DFT results

HISS predicts that C3H5AuFN (space group No. 11) has a computed band gap of 4.97 eV.
LDA gives Co3AgCu2 (space group No. 156) a computed band gap of 0.00 eV.